Calculated properties

## CoPS3 in C2/m
DFT-LDA results
net spin moment: 0.00 μ_B/atom

## cubic double perovskite Ba2YbTaO6
RPBE results
net spin moment: 0.10 μ_B/atom

## CeCoIn5 in P4/mmm
r2SCANh results
remark: in its own antiferromagnetic order
net spin moment: 0.00 μ_B/atom

## barium iridate in Pm-3m
r2SCAN meta-GGA results
remark: in its own antiferromagnetic order
net spin moment: 0.00 μ_B/atom
observed: BaIrO3 (9R, C2/m): saturation moment per atom 0.006 μB (single crystal, weak ferromagnetism, approximate, below Tc)

## A15 Nb3Ir
DFT-LDA results
net spin moment: 0.00 μ_B/atom

## pyrite-type MnTe2 in Pa-3
MS2 results
remark: in its own antiferromagnetic order
net spin moment: 0.00 μ_B/atom

## hexagonal FeGe in P6/mmm
r2SCANh results
net spin moment: 1.29 μ_B/atom
observed: FeGe (B20, P213): saturation moment per atom 0.5 μB (bulk, field-saturated helimagnet)

## rubidium iron molybdate in P-3m1
GGA-PBE results
remark: in its own antiferromagnetic order
net spin moment: 0.00 μ_B/atom

## ytterbium orthophosphate in I4_1/amd
BEEF-vdW results
net spin moment: 0.17 μ_B/atom

## GdAlO3 perovskite in Pnma
vdW-DF-cx results
remark: in its own antiferromagnetic order
net spin moment: 0.00 μ_B/atom

## D022 TaPd3 in I4/mmm
rVV10 results
net spin moment: 0.00 μ_B/atom

## hexagonal Sc3In in P6_3/mmc
rev-vdW-DF2 results
net spin moment: 0.34 μ_B/atom
observed: saturation moment per atom 0.05 μB

## PbO-type iron(II) telluride
AM05 results
remark: in its own antiferromagnetic order
net spin moment: 0.00 μ_B/atom

## scacchite (manganese chloride) in R-3m
revPBE results
remark: in its own antiferromagnetic order
net spin moment: 0.00 μ_B/atom

## rock-salt uranium mononitride
AM05 results
net spin moment: 0.47 μ_B/atom

## La4FeSb2Se10 in Pbcm
r2SCAN+rVV10 results
remark: in its own antiferromagnetic order
net spin moment: 0.00 μ_B/atom